First-principles data

- the reaction SiCl3* → SiCl2* + Cl* on Si-terminated CoSi2(111): harmonic transition-state theory on RPBE//rev-vdW-DF2 200 °C forward rate constant, log10(k/s⁻¹) 8.8, 300 °C forward rate constant, log10(k/s⁻¹) 9.5, 400 °C forward rate constant, log10(k/s⁻¹) 10.0, log10 of the reverse rate coefficient in s⁻¹ per surface site at 300 °C, for unit coverages of the reacting species 10.0
- H2O* + F* -> HF* + OH* on Ir (211): harmonic transition-state theory on rev-vdW-DF2 (remark: this method missed its lab check on barriers; the saddle is mainly another motion than the bond's breaking) log10 of the forward rate constant in site⁻¹ s⁻¹ at 200 °C and unit coverages 8.4, log10 of the forward rate constant in site⁻¹ s⁻¹ at 300 °C and unit coverages 8.8, log10 of the forward rate constant in site⁻¹ s⁻¹ at 400 °C and unit coverages 9.1, log10 of the reverse rate coefficient in s⁻¹ per surface site at 300 °C, for unit coverages of the reacting species 9.5
- MoO2Cl2* dissociation to MoO2Cl* + Cl* at the (321) surface of molybdenum: harmonic transition-state theory on r2SCAN+rVV10//rev-vdW-DF2 (remark: the same calculation in rev-vdW-DF2 missed its lab check on barriers; it probably has a faster way to split; no saddle, as the path falls straight to the products) 200 °C forward rate constant, log10(k/s⁻¹) 11.2, 300 °C forward rate constant, log10(k/s⁻¹) 11.5, 400 °C forward rate constant, log10(k/s⁻¹) 11.8, log10 of the reverse rate coefficient in s⁻¹ per surface site at 300 °C, for unit coverages of the reacting species 5.4, log10 γ at 300 °C, γ = reaction probability per gas-surface collision 0.0
- Ru(CH3)(CO)* → Ru(CH3)* + CO* on Ru(0001): harmonic transition-state theory on RPBE//rev-vdW-DF2 200 °C forward rate constant, log10(k/s⁻¹) 10.3, 300 °C forward rate constant, log10(k/s⁻¹) 10.8, 400 °C forward rate constant, log10(k/s⁻¹) 11.2, log10 of the reverse rate coefficient in s⁻¹ per surface site at 300 °C, for unit coverages of the reacting species 8.1
- the reaction AlH(CH3)2Br* + TiBr3* → Ti(CH3)Br3* + AlH(CH3)Br* on Al-terminated Al3Ti(110): harmonic transition-state theory on r2SCAN+rVV10//rev-vdW-DF2 (remark: the same calculation in rev-vdW-DF2 missed its lab check on barriers; may include the slab's own magnetism; the program warned about an electronic state) log10 of the forward rate constant in site⁻¹ s⁻¹ at 200 °C and unit coverages 6.8, log10 of the forward rate constant in site⁻¹ s⁻¹ at 300 °C and unit coverages 7.7, log10 of the forward rate constant in site⁻¹ s⁻¹ at 400 °C and unit coverages 8.3, log10 of the reverse rate coefficient in s⁻¹ per surface site at 300 °C, for unit coverages of the reacting species 6.5
- SiF2N(CH3)2* → N(CH3)2* + SiF2* on Si-terminated tetragonal MoSi2(112): harmonic transition-state theory on r2SCAN+rVV10//rev-vdW-DF2 (remark: the same calculation in rev-vdW-DF2 missed its lab check on barriers) 200 °C forward rate constant, log10(k/s⁻¹) 4.5, 300 °C forward rate constant, log10(k/s⁻¹) 6.0, 400 °C forward rate constant, log10(k/s⁻¹) 7.0, log10 of the reverse rate coefficient in s⁻¹ per surface site at 300 °C, for unit coverages of the reacting species 9.0
- the reaction CH3CHCH* → CH3CCH* + H* on Al-terminated θ-CuAl2(001): harmonic transition-state theory on rev-vdW-DF2 (remark: this method missed its lab check on barriers) 200 °C forward rate constant, log10(k/s⁻¹) 3.4, 300 °C forward rate constant, log10(k/s⁻¹) 5.2, 400 °C forward rate constant, log10(k/s⁻¹) 6.4, log10 of the reverse rate coefficient in s⁻¹ per surface site at 300 °C, for unit coverages of the reacting species 8.7
- BH3* dissociation to BH2* + H* at the (110) surface of tungsten: harmonic transition-state theory on RPBE//rev-vdW-DF2 200 °C forward rate constant, log10(k/s⁻¹) 10.7, 300 °C forward rate constant, log10(k/s⁻¹) 11.3, 400 °C forward rate constant, log10(k/s⁻¹) 11.7, log10 of the reverse rate coefficient in s⁻¹ per surface site at 300 °C, for unit coverages of the reacting species 7.8, log10 γ at 300 °C, γ = reaction probability per gas-surface collision 0.0
- CHF3* dissociation to CF3* + H* at the (111) surface of rhodium: harmonic transition-state theory on rev-vdW-DF2 (remark: this method missed its lab check on barriers) 200 °C forward rate constant, log10(k/s⁻¹) 3.8, 300 °C forward rate constant, log10(k/s⁻¹) 5.2, 400 °C forward rate constant, log10(k/s⁻¹) 6.2, log10 of the reverse rate coefficient in s⁻¹ per surface site at 300 °C, for unit coverages of the reacting species 2.8, log10 γ at 300 °C, γ = reaction probability per gas-surface collision -8.2
- dissociation of adsorbed Mo(NH)(OH)Cl into adsorbed Mo(NH)(OH) and Cl on Mo/N-terminated β-Mo2N(001): harmonic transition-state theory on r2SCAN+rVV10//rev-vdW-DF2 (remark: the same calculation in rev-vdW-DF2 missed its lab check on barriers) 200 °C forward rate constant, log10(k/s⁻¹) 11.4, 300 °C forward rate constant, log10(k/s⁻¹) 11.6, 400 °C forward rate constant, log10(k/s⁻¹) 11.7, log10 of the reverse rate coefficient in s⁻¹ per surface site at 300 °C, for unit coverages of the reacting species 9.7
- CH3N(CH)CH3* → N(CH3)2* + CH* on Al/Ni-terminated NiAl(110): harmonic transition-state theory on RPBE//rev-vdW-DF2 200 °C forward rate constant, log10(k/s⁻¹) 6.8, 300 °C forward rate constant, log10(k/s⁻¹) 8.0, 400 °C forward rate constant, log10(k/s⁻¹) 9.0, log10 of the reverse rate coefficient in s⁻¹ per surface site at 300 °C, for unit coverages of the reacting species 6.3
- the reaction CNH* → CN* + H* on Si/Ti-terminated C54-TiSi2(131) (axes a < b < c): harmonic transition-state theory on rev-vdW-DF2 (remark: this method missed its lab check on barriers) 200 °C forward rate constant, log10(k/s⁻¹) 3.7, 300 °C forward rate constant, log10(k/s⁻¹) 5.4, 400 °C forward rate constant, log10(k/s⁻¹) 6.6, log10 of the reverse rate coefficient in s⁻¹ per surface site at 300 °C, for unit coverages of the reacting species 4.3
- the reaction CH* → C* + H* on Cu(111): harmonic transition-state theory on rev-vdW-DF2 (remark: this method missed its lab check on barriers) 200 °C forward rate constant, log10(k/s⁻¹) -5.6, 300 °C forward rate constant, log10(k/s⁻¹) -2.3, 400 °C forward rate constant, log10(k/s⁻¹) 0.0, log10 of the reverse rate coefficient in s⁻¹ per surface site at 300 °C, for unit coverages of the reacting species 8.1
- reaction Al(N(CH3)2)3* + Ti(N(CH3)2)2Cl2* → Al(N(CH3)2)3Cl* + Ti(N(CH3)2)2Cl* on Al-terminated γ-TiAl(110): harmonic transition-state theory on RPBE//rev-vdW-DF2 log10 of the forward rate constant in site⁻¹ s⁻¹ at 200 °C and unit coverages -4.6, log10 of the forward rate constant in site⁻¹ s⁻¹ at 300 °C and unit coverages -1.5, log10 of the forward rate constant in site⁻¹ s⁻¹ at 400 °C and unit coverages 0.7, log10 of the reverse rate coefficient in s⁻¹ per surface site at 300 °C, for unit coverages of the reacting species -1.5
- reaction Ti(CH3CH(CH3)O)(NH)* → Ti(CH3CH(CH3)OH)N* on N/Ti-terminated TiN(100): harmonic transition-state theory on rev-vdW-DF2 (remark: this method missed its lab check on barriers) 200 °C forward rate constant, log10(k/s⁻¹) -10.7, 300 °C forward rate constant, log10(k/s⁻¹) -6.6, 400 °C forward rate constant, log10(k/s⁻¹) -3.7, log10 kr (s⁻¹) for the reverse reaction at 300 °C 11.2
- dissociation of adsorbed Si2H6 into SiH3SiH2* and H* on Si-terminated TaSi2(10-12): harmonic transition-state theory on RPBE//rev-vdW-DF2 (remark: an adsorbate has partly split; it probably has a faster way to split; the saddle is mainly another motion than the bond's breaking; further bonds break past the saddle) 200 °C forward rate constant, log10(k/s⁻¹) 12.4, 300 °C forward rate constant, log10(k/s⁻¹) 12.6, 400 °C forward rate constant, log10(k/s⁻¹) 12.8
- dissociation of adsorbed BO into adsorbed B and O on Co/Si-terminated CoSi(100): harmonic transition-state theory on rev-vdW-DF2 (remark: this method missed its lab check on barriers) 200 °C forward rate constant, log10(k/s⁻¹) -4.2, 300 °C forward rate constant, log10(k/s⁻¹) -1.3, 400 °C forward rate constant, log10(k/s⁻¹) 0.8, log10 of the reverse rate coefficient in s⁻¹ per surface site at 300 °C, for unit coverages of the reacting species 11.0
- surface reaction RhH(PF3)3_ads → Rh(PF3)3_ads + H_ads on RhAl(110), Al/Rh termination: harmonic transition-state theory on r2SCAN+rVV10//rev-vdW-DF2 (remark: the same calculation in rev-vdW-DF2 missed its lab check on barriers) 200 °C forward rate constant, log10(k/s⁻¹) 12.3, 300 °C forward rate constant, log10(k/s⁻¹) 12.5, 400 °C forward rate constant, log10(k/s⁻¹) 12.6, log10 of the reverse rate coefficient in s⁻¹ per surface site at 300 °C, for unit coverages of the reacting species 10.3
- CH3CH* dissociation to CH2CH* + H* at the (111) surface of nickel: harmonic transition-state theory on rev-vdW-DF2 (remark: this method missed its lab check on barriers) 200 °C forward rate constant, log10(k/s⁻¹) 8.1, 300 °C forward rate constant, log10(k/s⁻¹) 8.9, 400 °C forward rate constant, log10(k/s⁻¹) 9.5, log10 of the reverse rate coefficient in s⁻¹ per surface site at 300 °C, for unit coverages of the reacting species 7.9
- elementary step CH3O* → HCHO* + H* on the Ru/Si-terminated (110) surface of RuSi in the CsCl structure type: harmonic transition-state theory on optB88-vdW//rev-vdW-DF2 (remark: the same calculation in rev-vdW-DF2 missed its lab check on barriers) 200 °C forward rate constant, log10(k/s⁻¹) 0.6, 300 °C forward rate constant, log10(k/s⁻¹) 2.6, 400 °C forward rate constant, log10(k/s⁻¹) 4.0, log10 of the reverse rate coefficient in s⁻¹ per surface site at 300 °C, for unit coverages of the reacting species 7.9
- *Mo(CO)5 → *Mo(CO)4 + *CO on the Si-terminated (110) facet of Mo3Si: harmonic transition-state theory on r2SCAN+rVV10//rev-vdW-DF2 (remark: the same calculation in rev-vdW-DF2 missed its lab check on barriers; a bond is so stretched that an adsorbate may be little more than its pieces; the saddle is mainly another motion than the bond's breaking) 200 °C forward rate constant, log10(k/s⁻¹) 10.0, 300 °C forward rate constant, log10(k/s⁻¹) 10.5, 400 °C forward rate constant, log10(k/s⁻¹) 10.9
- dissociation of adsorbed SiHCl into SiCl* and H* on Si-terminated NiSi2(111): harmonic transition-state theory on rev-vdW-DF2 (remark: this method missed its lab check on barriers) 200 °C forward rate constant, log10(k/s⁻¹) 9.6, 300 °C forward rate constant, log10(k/s⁻¹) 10.2, 400 °C forward rate constant, log10(k/s⁻¹) 10.6, log10 of the reverse rate coefficient in s⁻¹ per surface site at 300 °C, for unit coverages of the reacting species 10.0
- SiCl3CH2CHCH2* dissociation to SiCl2CH2CHCH2* + Cl* on Ni-terminated δ-Ni2Si(100) (cell axes ordered b < a < c): harmonic transition-state theory on RPBE//rev-vdW-DF2 200 °C forward rate constant, log10(k/s⁻¹) 6.6, 300 °C forward rate constant, log10(k/s⁻¹) 7.6, 400 °C forward rate constant, log10(k/s⁻¹) 8.3, log10 of the reverse rate coefficient in s⁻¹ per surface site at 300 °C, for unit coverages of the reacting species -0.4, log10 γ at 300 °C, γ = reaction probability per gas-surface collision -8.3
- CH2CN* → CH2* + CN* on Al/Co-terminated CoAl(110): harmonic transition-state theory on r2SCAN+rVV10//rev-vdW-DF2 (remark: the same calculation in rev-vdW-DF2 missed its lab check on barriers; the energy of spin polarization is rev-vdW-DF2's; the slab's lower magnetic state isn't used) 200 °C forward rate constant, log10(k/s⁻¹) 2.7, 300 °C forward rate constant, log10(k/s⁻¹) 4.5, 400 °C forward rate constant, log10(k/s⁻¹) 5.8, log10 of the reverse rate coefficient in s⁻¹ per surface site at 300 °C, for unit coverages of the reacting species 1.0